DFT results

formula	symmetry	system	theory	result
stannite AZTS	-	-	r²SCAN+rVV10	surface energy of the lowest termination of (001) 0.507 J/m²
Hf3GeO8	I-42m, no. 121	face: (0 0 1)	r²SCAN+rVV10	surface energy of the lowest termination of (001) 1.56 J/m²
pyrochlore yttrium hafnate	-	-	r²SCAN+rVV10	surface energy of the lowest termination of (001) 1.752 J/m²
Sc2O	P-3m1, no. 164	face: (0 0 1)	r2SCAN meta-GGA	surface energy of the lowest termination of (001) 1.35 J/m²; work function of the lowest termination of (001) 3.61 eV
SrIn2Bi2	P6_3/mmc, no. 194	face: (0 0 1)	r²SCAN+rVV10	surface energy of the lowest termination of (001) 0.42 J/m²; work function of the lowest termination of (001) 4.29 eV
calcium selenate	I4_1/a, no. 88	-	r2SCAN meta-GGA	surface energy of the lowest termination of (001) 0.496 J/m²
Sc3S2	R-3m, no. 166	face: (0 0 1)	r2SCAN meta-GGA	surface energy of the lowest termination of (001) 1.33 J/m²
Sr3Al2O6	I4/mmm	-	r2SCAN meta-GGA	surface energy of the lowest termination of (001) 0.70 J/m²
GdAsTe	Pnma	face: (0 0 1)	r²SCAN+rVV10	surface energy of the lowest termination of (001) 0.86 J/m²
MnPd6Bi	P4/mmm, no. 123	face: (0 0 1)	r2SCAN meta-GGA	surface energy of the lowest termination of (001) 0.71 J/m²; work function of the lowest termination of (001) 3.90 eV
Zr3O	P6_322, no. 182	face: (0 0 1)	r2SCAN meta-GGA	surface energy of the lowest termination of (001) 1.68 J/m²